DFT results

r2SCAN with half a core hole gives an O atom (neighbours Zn at 2.00 Å (which has 4 O), In at 2.03 Å (6 O), In at 2.09 Å (5 O); 3.78 Å from the defect) at an O vacancy (charge 0; the missing O was bonded to 3 In; nearest metals In at 1.9 Å, In at 2.1 Å, In at 2.4 Å, Ga at 3.3 Å and Ga at 3.6 Å) in low-density a-InGaZnO₄ (ρ = 4.75 g/cm³) (1 eV broadening applied, energy calibrant: measured ZnO peak) (remark: such values missed their lab check; a learned potential made the glass) an O K-edge absorption onset at a cross section of 0.25 Mb of 530.99 eV, a centroid energy of the O K-edge absorption spectrum between 528 and 548 eV of 538.53 eV, an E_peak (O K-edge XAS, peak 1 of 3) of 535.4 eV, an absorption peak position E_peak at the O K edge (peak 2 of 3) of 538.7 eV and an O K-edge absorption peak energy (3rd of 3 peaks) of 546.3 eV.